First-principles data

## the reaction Al(CH2CHCH2)(CH3)* → Al(CH2CHCH2)* + CH3* on Al/Rh-terminated RhAl(110)
rev-vdW-DF2 results
remark: this method puts whole depositions too far uphill
ΔE_rxn (species adsorbed separately): 0.45 eV

## CH3OH(ads) → CH2OH(ads) + H(ads) on the Mo(110) surface
RPBE//rev-vdW-DF2 results
remark: not checked against measurements
ΔE_rxn (species adsorbed separately): -0.26 eV

## W(110) with 0.9 Br per nm² on its terrace, etch step *W + *Br → WBr(g) (the W is an adatom, and takes Br from the terrace), 1.13 nm² cell
rev-vdW-DF2//r2SCAN+rVV10 results
remark: not checked against measurements
E_rxn to the adsorbed product state: 0.33 eV
ΔE_r to the lowest-energy adsorbed product found: 0.20 eV

## the reaction SiH3* → SiH2* + H* on Si-terminated CoSi2(111)
rev-vdW-DF2 results
remark: not checked against measurements
ΔE_rxn (species adsorbed separately): -0.26 eV

## hydrogen-passivated Si0.5Ge0.5(100)-(2×1) surface with a single H on every dimer atom, reaction Ge-H* + HfCl4 → Ge-HfCl3* + HCl, simulation cell cross-section 1.22 nm²
HSE06-D3(BJ)//r2SCAN+rVV10 results
remark: not checked against measurements; one random arrangement of the alloy
final-state energy with products adsorbed, relative to reactants at infinite separation: 0.46 eV
reaction energy from the separated reactants to the separated products: 0.88 eV
product desorption energy: 0.41 eV

## β-Si3N4(0001) terminated with 6.0 NH2/nm² and 6.0 NH/nm², etch step (*N)2(*NH)SiF + COF2(g) → (*N)2SiF2 + *NH(COF) (COF2 breaking the Si-N back bond (to *NH)), 1.50 nm^2 surface supercell
rev-vdW-DF2//r2SCAN+rVV10 results
remark: not checked against measurements; other bonds change too
ΔE (separated reactants → product, best site): 0.77 eV

## reaction Zn(C2H5)(acac)* → Zn(acac)* + C2H5* on Rh(111), acac: acetylacetonate
r2SCAN+rVV10//rev-vdW-DF2 results
remark: this method puts whole depositions too far uphill; the slab's lower magnetic state isn't used
ΔE_rxn (species adsorbed separately): -0.07 eV

## the reaction CH3C(CH3)O* → CH3CCH3* + O* on Al-terminated Al3Ti(110)
r2SCAN+rVV10//rev-vdW-DF2 results
remark: not checked against measurements
ΔE_rxn (species adsorbed separately): -1.21 eV

## step from cyclo[CH(O)CH2CHCHCHCHCH2CH]* and O* (initial state) to cyclo[C(O)CH2CHCHCHCHCH2CH]* and OH* (final state) on the Cu(111) facet
RPBE//rev-vdW-DF2 results
remark: not checked against measurements
ΔE_rxn (species adsorbed separately): -0.88 eV

## chlorine transfer from adsorbed SiClOH to the Si-terminated (10-11) surface of hexagonal MoSi2 to form adsorbed SiOH
RPBE//rev-vdW-DF2 results
remark: not checked against measurements
ΔE_rxn (species adsorbed separately): -0.26 eV

## α-cristobalite SiO2(101) with 4.9 single Si-OH groups per nm², reaction O-SiMe2(NMe2)* + OH → O-SiMe2(NMeCH2)* + H2O (hydrogen abstraction by a radical; following O-H* + SiMe2(NMe2)2 → O-SiMe2(NMe2)* + HNMe2; the grafted Si is bonded to one O of the surface), periodic surface cell, 1.63 nm²
r2SCAN+rVV10 results
remark: not checked against measurements
reaction energy from separated reactants to separated products: -1.06 eV
reaction energy from separated reactants to adsorbed products, before desorption: -1.32 eV
E_des of the gaseous product: 0.26 eV

## amorphous MoO3 with an OH density of 4.1 nm⁻², as a model of native Mo oxide, reaction BuSH → SBu* + H* (by S-H scission; BuSH = butanethiol), simulation cell cross-section 1.46 nm²
r2SCAN+rVV10 results
remark: not checked against measurements; one patch of a glass that a learned potential made
final-state energy with products adsorbed, relative to reactants at infinite separation: -0.25 eV

## Si(111), with one H on each top Si atom, etch step (*Si)GeHCl2 → *SiCl + GeHCl(g) (GeHCl leaving), 1.15 nm² cell
r2SCAN+rVV10 results
remark: this method missed its lab check on desorption
ΔE_r for forming the separated products: 1.46 eV
desorption energy (E_des) of the gas-phase product: 0.52 eV

## *Ta(NH2)I → *Ta(HI)(NH) on ε-TaN(10-11) (N-terminated)
rev-vdW-DF2 results
remark: this method puts whole depositions too far uphill
ΔE_rxn (species adsorbed separately): 1.79 eV

## elementary step CH3CHNCH3* → CH3CNCH3* + H* on the Ru/Si-terminated (110) surface of RuSi in the CsCl structure type
RPBE//rev-vdW-DF2 results
remark: not checked against measurements
ΔE_rxn (species adsorbed separately): 0.14 eV

## elementary step NH2* → NH* + H* at the N/Ti-terminated (100) surface of TiN
rev-vdW-DF2 results
remark: not checked against measurements
ΔE_rxn (species adsorbed separately): 1.20 eV

## loss of one Cl atom from adsorbed AlH(CH3)2Cl to the surface, forming AlH(CH3)2* and Cl*, on Al-terminated RuAl(100)
optB88-vdW//rev-vdW-DF2 results
remark: this method puts whole depositions too far uphill
ΔE_rxn (species adsorbed separately): -0.02 eV

## cyclo[CH2CH2CHCHCH]* → CpH* + H* on Ru(0001)
r2SCAN+rVV10//rev-vdW-DF2 results
remark: not checked against measurements
ΔE_rxn (species adsorbed separately): -0.55 eV

## Re(0001) with 3.8×10¹⁴ Cl/cm² on its terrace, etch step *ReCl + *Cl → ReCl2(g) (the Re is an adatom, and takes Cl from the terrace), 1.05 nm^2 surface supercell
r2SCAN+rVV10 results
remark: not checked against measurements; the open-shell product is less sure
ΔE_r for forming the separated products: 5.89 eV
desorption energy (E_des) of the gas-phase product: 5.83 eV
product desorption energy from the most stable adsorption geometry found: 5.91 eV

## elementary step CCHC(CHC)CHC* + * → CCHCCHC* + CHC* on Ni(111)
optB88-vdW//rev-vdW-DF2 results
remark: not checked against measurements
ΔE_rxn (species adsorbed separately): 0.31 eV

## a-Ta2O5 with a surface OH coverage of 4.7 per nm², reaction O-H* + Ru(tmm)(CO)3 → O-Ru(CO)3(tmm·H)* (Ru(tmm)(CO)3 = tricarbonyl(trimethylenemethane)ruthenium) at a full inhibitor layer of butanethiol (bound by BuSH + OH* → C4H9S* + H2O; 3.1 per nm²), less one molecule per cell,, simulation cell cross-section 1.27 nm²
HSE06-D3(BJ)//r2SCAN+rVV10 results
remark: not checked against measurements; one patch of a glass that a learned potential made; the slab has a lower form
final-state energy with products adsorbed, relative to reactants at infinite separation: -0.99 eV

## formation of CH3CH2CH2C* and H* from adsorbed CH3CH2CH2CH on (010)-oriented ScSi with Sc/Si surface termination (Miller indices for c < a < b)
RPBE//rev-vdW-DF2 results
remark: not checked against measurements; the program warned about an electronic state
ΔE_rxn (species adsorbed separately): -0.17 eV

## the reaction Me-amd* → CH3CNCH3* + CH3N* on Al-terminated θ-CuAl2(001), Me-amd: N,N'-dimethylacetamidinate
r2SCAN+rVV10//rev-vdW-DF2 results
remark: not checked against measurements
ΔE_rxn (species adsorbed separately): -0.67 eV

## the reaction Ta(CH3O)2* → Ta(CH3O)* + CH3O* on Si-terminated TaSi2(10-12)
rev-vdW-DF2 results
remark: this method puts whole depositions too far uphill
ΔE_rxn (species adsorbed separately): -0.15 eV